According to HSE, a neutral missing P atom (site 3 of 4) in Al5P4Sb [Cm, No. 8] (50-atom supercell, elemental reference states) has an E_form of 4.49 eV.

According to BEEF-vdW, a substitutional Sn impurity at the Ge site (site 1 of 2) in CGe3Si4 [P-4m2, No. 115] (1/12 substitution) (remark: doubtful: it includes the strain energy of another functional's geometry) has a ΔE_sub of 1.06 eV.

At the r²SCAN level, a neutral missing Cu atom (next to 10 Cu and 2 Ni) in intermetallic CoNi2Cu5 [Pm, No. 6] (supercell of 32 atoms) shows a mean density of states in a window of roughly ±0.4 eV centred on EF of 0.668 states/eV per atom, a spin polarization near EF of -51.77 %, a net magnetic moment of the simulation cell (spin only) of 11.78 μB and a largest local spin magnetic moment μ_spin of 2.019 μB.

At the MACE-MPA-0 (machine-learned potential) level, the (11-20) surface of SrLa2P [R3m] (4.1 Å film) shows a specific surface energy of 0.62 J/m².

At the HSE level, a (100)-oriented slab of CdCl2F2Rb2 (around 9 Å in thickness, indices relative to the ordered structure's axes, outermost Cd exchanged for Cu) shows a largest local spin magnetic moment μ_spin of 0.768 μB.

According to MACE-MPA-0 (machine-learned potential), Ge substituting for Bi (14-fold site) in Sr8Bi4OF2 [I4/mmm] (1 in 8) has a ΔE_sub of 1.13 eV.

According to r²SCAN, the (010) facet of lanthanum zinc silicide (La2ZnSi) [P2_1/m, No. 11] (d_slab = 10.3 Å) has a work function φ of 2.82 eV.

At the HSE level, BiLa2N(100) [P4/nmm, No. 129] (d_slab = 11.9 Å) (remark: doubtful: the gap is so narrow that the bands may be crossed or inverted) shows a theoretical Eg of 0.11 eV.

At the rMS-RPBEl level, hexagonal B2Mg(10-11) (d_slab = 6.3 Å) shows a mean density of states in a window of roughly ±0.2 eV centred on EF of 0.351 states/eV per atom.

According to LDA, a two-dimensional structure of Mo2S3Se3Ta [Cm, No. 8] (2L) (remark: doubtful) has a work function φ of 5.81 eV.

At the AM05 level, a substitutional Si impurity at the In site (site 1 of 2) in copper zinc indium sulfide (Cu2ZnIn2S5) [P1, No. 1] (1/8 substitution) (remark: doubtful: it includes the strain energy of another functional's geometry) shows a ΔE_sub of 1.01 eV.

At the rVV10 level, a two-dimensional structure of Se2Te [C2/m, No. 12] (4L) shows an IP of 4.94 eV.

At the HSE level, a neutral Li interstitial in AsAu2BiCs4 [Amm2, No. 38] (supercell of 32 atoms) shows a theoretical largest energy gap near the Fermi level of 1.058 eV and a theoretical gap between the highest occupied and lowest unoccupied levels of 0.000 eV.

At the PET-OMat-S+D3(BJ) (machine-learned potential) level, Sn substituting for Ga (next to 1 As and 3 Sb) in Ga2AsSb [Pmn21] (1 in 16) shows a ΔE_sub of 0.65 eV.

According to GGA-PBEsol, intermetallic V3Mn(110) [Fm-3m, No. 225] (d_slab = 4.1 Å) has a mean density of states in a window of roughly ±0.2 eV centred on EF of 1.289 states/eV per atom.

At the GGA-PBEsol level, the (110) surface of RhPtNi2 [P4mm] (5.7 Å film) shows an average nearest-neighbour interatomic distance of 2.436 angstrom, a vertical distance between the film's topmost and bottommost nuclei of 3.780 angstrom and a closest atom–atom distance of 2.342 angstrom.